1. Cs1 O2 Y1 (R3̄m, no. 166): GGA-PBEsol hole mass (harmonic mean over directions) 1.040 m_e, shear modulus (Hill average) 47.78 GPa, Young's modulus (Hill average) 121.1 GPa, elastic constant C11 190.3 GPa, elastic constant C12 54.72 GPa